DFT results

MoWS6 (molybdenum tungsten sulfide) (space group P4/n, no. 85) by HSE => formation energy -0.37 eV/atom